First-principles data

Mg6CuAg5 [Cmmm] | r²SCAN | density of states at the Fermi level: 0.27 per eV per atom
InCrZr2 [#123] | r²SCAN | density of states at the Fermi level: 0.74 per eV per atom